DFT results

TiTaNb4N6 in P-6m2 | r2SCAN | formation energy per atom: -1.39 eV atom⁻¹